DFT results

Compound, Space group, Theory, Enthalpy of formation [eV/atom]
Cr₂S₃Se, #156, vdW-DF2, -0.6